crystal  symmetry  system  theory  remark  result  expt.
Cd3Be3S4Se2  P3m1  -  DFT (PBE)  -  volume 21.0 Å³/atom  -
HgZnSSe  R3m  +1% isotropic strain within the (0001) plane  Stillinger-Weber (force field)  without LO-TO splitting  highest zone-center phonon 419 cm-1  -
anatase (TiO2)  -  under uniaxial strain of +2% in the [110] direction, other dimensions fixed  DFT (PBE)  -  computed band gap 2.00 eV  unstrained TiO2 (anatase, I41/amd): band gap = 3.3 eV (approximate value)
TiIrCoNi  Pmmm  -  DFT (PBE)  -  magnetic moment 0.28 μB/atom  -
cubic Laves phase LaAl2  Fd-3m  -  r2SCAN meta-GGA  -  volume 22.4 Å³/atom  -
HfTi3O8  C222  +1.5% isotropic strain within the (010) plane  MACE-MPA-0+D3(BJ) (machine-learned potential)  -  volume 12.3 Å³/atom  -
GaBN2  R3m  P = 10 GPa  DFT (PBEsol)  -  hole mass (harmonic mean over directions) 0.605 m_e  -
SnGeSi4N8  Pm  -  DFT (PBE)  -  electron effective mass 0.42 m_e  -